Computed values

With DFT (r2SCAN), we obtain for hexagonal AlN (P6$_3$mc, #186) (wurtzite structure, in compression along [0001], other stresses relaxed) a bond distance r_Al–N (bond stretched most by the load, compressive strain 0%) of 1.887 Å, a bond distance r_Al–N (bond stretched most by the load, compressive strain 0.8%) of 1.885 Å, a bond distance r_Al–N (bond stretched most by the load, compressive strain 2%) of 1.883 Å, a bond distance r_Al–N (bond stretched most by the load, compressive strain 4%) of 1.880 Å, a bond distance r_Al–N (bond stretched most by the load, compressive strain 6%) of 1.878 Å and a bond distance r_Al–N (bond stretched most by the load, compressive strain 8%) of 1.877 Å.